{"formula": "a regular Hf-O bond near the interface of HfO2/nitrided SiO2 on Si(001)", "case": "1.1 Å into the amorphous SiO2 from interface 2, the first interface of SiO2 with HfO2, total charge 0, reaction: Hf-O + H2O → Hf-OH + H-O", "xc": "RPBE", "remark": "one path at one site in one model; not checked against measurements", "ΔEIS vs. neutral site + H2O(g) [eV]": 0.23}
{"formula": "4H-SiC", "sg": "P63mc", "case": "P on C's site next to a vacancy of C, 4H polytype, charge +2, spin 1/2, on the quasi-cubic site of C and the quasi-cubic site of C, about C1 symmetry, nucleus: Si with 3 C at 1.87 to 1.91 Å and 1 Si at 2.63 Å, 3.31 Å from the atom with the most spin", "xc": "PBEsol on HSE06 geometries", "atomic spin population (Voronoi partitioning) [electrons]": 0.079}
{"formula": "glassy AlOF", "case": "reaction Al* + 3 F* + 2 NH3(g) → Al vacancy + AlF3(NH3)2(g) at a top Al atom (originally bonded to 4 F and 2 O), 1.39 nm² cell of a rebuilt version of the surface", "xc": "r²SCAN+rVV10", "remark": "not checked against measurements; one site of one small amorphous model", "overall ΔE per removed atom [eV]": 2.74}
{"formula": "the gas-phase reaction TiCp2Cl2 + NH3 → TiCp2Cl(NH2) + HCl", "xc": "r²SCAN-D4//PBE0-D3(BJ)", "remark": "not checked against measurements", "ΔH_rxn at 298 K [kJ mol⁻¹]": 82.6}
{"formula": "HfCl4 adsorbed on fluorinated rutile GeO2(110), with 5.6 terminal F and 5.6 bridging F per nm²", "case": "coverage 0.93 per nm², intact", "xc": "HSE06-D3//r²SCAN+rVV10", "remark": "not checked against measurements; depends on the slab's thickness", "binding energy to the surface (negative if bound) [eV]": -0.63}
{"formula": "alpha-quartz SiO2", "sg": "P3_221", "case": "complex formed by a phosphorus-on-silicon substitution and a phosphorus-on-silicon substitution, charge +1, spin 1/2, about C1 symmetry, nucleus: P with 4 O at 1.56 to 1.93 Å, part of the defect and with the most spin", "xc": "r²SCAN on HSE06 geometries", "remark": "this charge is never the stable one", "atomic spin population (Voronoi partitioning) [electrons]": 0.537}
{"formula": "bare W(110)", "case": "reaction Mo(MeCp)(CO)2(NO) → Mo(MeCp)(CO)(NO)* + CO* (Mo(MeCp)(CO)2(NO) = dicarbonyl(methylcyclopentadienyl)(nitrosyl)molybdenum) at a full inhibitor layer of acetic acid (bound by AcOH → C2H3O2* + ½ H2; 7.4 per nm²), less one molecule per cell,, 1.48 nm² cell, gas at 10 Pa", "xc": "transition-state theory on optB88-vdW//r²SCAN+rVV10", "remark": "not checked against measurements; from a constrained structure, not a true saddle; other bonds change too; the inhibitors move aside, over an unknown barrier; the top may be a constrained point on the way into the layer; with estimated vibrations", "lg(r_net / s⁻¹) per site, competing pathways excluded, T = 150 °C": -31.4, "lg(r_net / s⁻¹) per site, competing pathways excluded, T = 250 °C": -26.4, "lg(r_net / s⁻¹) per site, competing pathways excluded, T = 350 °C": -22.9}
{"formula": "gas-phase reaction MoCl4(NMe2) → MoCl4 + NMe2", "xc": "PBE0-D3(BJ)", "remark": "not checked against measurements", "enthalpy of bond dissociation at 298 K [kJ mol⁻¹]": 165.8, "reaction entropy change at 298 K, 1 bar [J/(mol K)]": 167}
{"formula": "a-InGaZnO (In:Ga:Zn = 5:1:6)", "case": "O atom (bonded to 2 In and 2 Zn; 3.10 Å from the defect) at interstitial H (charge -1; as a hydroxyl; nearest metals Zn at 2.4 Å, Zn at 2.5 Å, In at 2.7 Å, Zn at 2.9 Å and Zn at 3.3 Å)", "xc": "LAK on r²SCAN geometries", "remark": "such values missed their lab check; a learned potential made the glass; it may ionize in a larger cell; metals trap two of the electrons, and in HSE06 such forms are almost never as stable as charge +1; the sign means little, as η is near 1", "¹⁷O quadrupolar coupling constant C_Q [MHz]": -0.88}
{"formula": "reaction Ti(N(CH3)2)2Cl2(g) + 4 Al(CH3)2Cl(g) + 3/2 H2(g) → TiAl(s) + 3 Al(CH3)Cl2(g) + 2 CH3NCH2(g) + 5 CH4(g)", "xc": "optB88-vdW//rev-vdW-DF2", "remark": "this method missed its lab check, putting depositions too far uphill", "ΔE_elec of reaction [eV]": 0.47, "Gibbs free energy of reaction at 200 °C and 1 bar partial pressure of each gas [eV]": -1.19, "Gibbs free energy of reaction at 300 °C and 1 bar partial pressure of each gas [eV]": -1.54, "Gibbs free energy of reaction at 400 °C and 1 bar partial pressure of each gas [eV]": -1.88}
{"formula": "La-Nb co-doped m-ZrO2 (P21/c), 6.25 cat% La and 6.25 cat% Nb", "case": "-2% biaxial strain relative to the polar phase's (001) plane, lowest-energy orientation for this phase, one Zr28La2Nb2O64 SQS cell", "xc": "r²SCAN+rVV10", "Born effective charge Z* of La (average) [e]": 4.36, "Born effective charge Z* of Zr (average) [e]": 5.33, "Born effective charge Z* of Nb (average) [e]": 6.30, "Born effective charge Z* of O (average) [e]": -2.67}
{"formula": "TiSi2", "sg": "Fddd", "case": "gallium interstitial", "xc": "RPBE on r²SCAN geometries", "remark": "not checked against measurements; it pushes an atom of Si off its site", "Ga defect formation energy (reference: elemental bulk Ga) [eV]": 2.76}
{"formula": "Al3Ta", "sg": "I4/mmm", "case": "tantalum on the aluminum site, Al3Ti-type (D0_22) structure, site symmetry -4m2, multiplicity 4", "xc": "RPBE + dilute-defect thermodynamics with r²SCAN vibrations", "remark": "not checked against measurements", "log₁₀ of the thermal-equilibrium defect concentration per lattice site at 400 °C at exact stoichiometry": -10.7, "log10 of the equilibrium defect concentration per lattice site at 400 °C with 0.2 at.% excess Al": -18.1, "log10 of the equilibrium defect concentration per lattice site at 400 °C with 0.2 at.% excess Ta": -5.1}
{"formula": "gas-phase dissociation BMe2(OCH2CF3) → BMe(OCH2CF3) + CH3", "xc": "B2GP-PLYP-D3(BJ)//ωB97X-D3(BJ)", "remark": "not checked against measurements", "bond dissociation energy D_0 [eV]": 4.33}
{"formula": "H3O⁺-assisted HF attack on SiH3–NHSiH3 (molecular model of hydrogen-rich SiN_x or polysilazane) in water with cleavage of the Si–N bond", "case": "1 M pre-complexed etchant, +3 explicit H2O, associative route", "xc": "ωB97M-V/SMD//B3LYP-D4", "remark": "this method missed its lab check", "reactant-complex free energy at 25 °C, referenced to the free reactants [kJ mol⁻¹]": 18.7, "free energy of TS1 (Si–F formation with H transfer) relative to the isolated reactants at 25 °C [kJ mol⁻¹]": 24.4, "Gibbs energy of the addition intermediate at 25 °C measured from the isolated reactants [kJ mol⁻¹]": -28.0, "ΔG_TS2 relative to the free reactants (Si-N breaking, T = 25 °C) [kJ mol⁻¹]": -14.0, "Gibbs free energy of the product complex relative to the separated reactants at 25 °C [kJ mol⁻¹]": -52.1}
{"formula": "Ga2O3 in the amorphous phase", "case": "O atom (bonded to 3 Ga; 2.66 Å from the defect) at an O vacancy (charge 0; the missing O was bonded to 3 Ga; nearest metals Ga at 1.5 Å, Ga at 1.7 Å, Ga at 2.0 Å, Ga at 2.8 Å and Ga at 3.1 Å)", "xc": "DFT-r2SCAN", "remark": "such values missed their lab check; a learned potential made the glass", "¹⁷O quadrupolar coupling constant C_Q [MHz]": 5.55, "EFG asymmetry parameter η": 0.43}
{"formula": "amorphous In-Ga-Zn oxide (In:Ga:Zn = 5:1:3)", "case": "Ga atom (with a share of the trapped electrons; neighbours O at 1.93, 1.95, 2.05 and 2.12 Å; nearest metal Zn at 2.66 Å; 1.61 Å from the defect) at an O vacancy (charge 0; the missing O was bonded to 1 Ga and 2 Zn; nearest metals Ga at 1.6 Å, Zn at 1.7 Å, Zn at 1.7 Å, Zn at 3.0 Å and Zn at 3.2 Å)", "xc": "DFT-r2SCAN", "remark": "a learned potential made the glass", "increase in s-electron count within the atomic sphere relative to the same atom without the defect": 0.08}
{"formula": "wurtzite Al0.75Sc0.25N doped with 8.33% La on the cation sites", "case": "(0001) film, 0% biaxial strain, Al32Sc12La4N48 SQS cell, homogeneous polarization switching via the h-BN-like structure", "xc": "r²SCAN+rVV10", "transition-state volume per cation [Å³]": 22.06, "c/a ratio in the transition-state geometry": 1.428, "calculated VBM–CBM gap (at the transition state) [eV]": 1.86}
{"formula": "Mo", "sg": "Im-3m", "case": "step along [001] on the (110) surface, unreconstructed, one layer high, from the vicinal (320) surface with terraces 11.1 Å wide", "xc": "RPBE on rescaled PBEsol geometries", "remark": "such dipoles came out smaller than the few measured ones", "step dipole per period along the edge (positive values lower the work function) [D]": 0.248}
{"formula": "pristine Ir(111)", "case": "Al atom (bonded to 2 Cl and C, and to 3 Ir of the surface) of intact adsorbed AlMeCl2, coverage = 0.98/nm2", "xc": "PBEsol ΔSCF on r²SCAN+rVV10 geometries", "remark": "not checked against measurements", "core-level Al 2p3/2 binding-energy shift (relative to Al bonded to C and 2 Cl in gaseous AlMeCl2, after adding the adsorbate-free surface's work function) [eV]": -2.33}
{"formula": "aqueous [Ru(SO4)(H2O)5]⁺", "case": "octahedral, doublet, ligand bound by 1 sulfuryl O; ligand, in any protonation state: sulfate", "xc": "B3LYP-D4/C-PCM with no outer waters", "bond length from Ru to the ligand's sulfuryl O [Å]": 1.984, "shortest Ru–OH2 bond length [Å]": 2.046, "longest Ru–OH2 bond length [Å]": 2.094}
{"formula": "gas-phase reaction SiHCl3 + NH3 → SiHCl2(NH2) + HCl", "xc": "CCSD(T)//PBE0-D3(BJ)", "remark": "not checked against measurements; the barrier from the reactants' complex may be much higher", "ΔH‡ (298 K), one step, relative to separated reactants [kJ mol⁻¹]": 59.4}
{"formula": "sapphire (Al2O3)", "case": "rhodium-on-aluminum substitution, μ_tot(q = +2) = 2 μB, μ_tot(q = +1) = 1 μB", "xc": "DD-r²SCAN + one-dimensional multiphonon theory with HSE06 coupling", "remark": "from an extrapolated curve; depends on where the coupling is taken; such values missed their lab check badly, and real capture can be far faster", "direct multiphonon hole capture cross-section at 300 K, charge state +1 [cm²]": 3.1e-19}
{"formula": "amorphous oxide of In and Zn in the atomic ratio 1:3", "case": "O atom (bonded to 1 In and 3 Zn; 2.77 Å from the defect) at interstitial H (charge -1; as a hydroxyl; nearest metals Zn at 2.3 Å, Zn at 2.4 Å, In at 2.7 Å, Zn at 2.7 Å and Zn at 2.8 Å)", "xc": "LAK on r²SCAN geometries", "remark": "such values missed their lab check; a learned potential made the glass; it may ionize in a larger cell; metals trap two of the electrons, and in HSE06 such forms are almost never as stable as charge +1", "¹⁷O quadrupolar coupling constant C_Q [MHz]": 3.04}